Computed values

Li3Ag (space group Fm-3m) by r2SCAN+rVV10 -> theoretical density 3.24 g/cm3, cohesive energy Ec 2.09 eV/atom, electronic density of states at the Fermi level N(EF) 0.344 per eV per atom
Zn5Te4S (space group Imm2) by Boltzmann equation in r2SCAN+rVV10 -> max-to-min anisotropy ratio of the phonon thermal conductivity at 300 K from r²SCAN BTE calculations 1.28, lowest directional κL at 300 K (r2SCAN, phonon BTE) 7.91 W m-1 K-1, mean fractional phonon linewidth ⟨Γ/ω⟩ at T = 300 K from vdW-corrected r²SCAN 1.3 %, average κL at 300 K (BTE, r2SCAN) 9.02 W m-1 K-1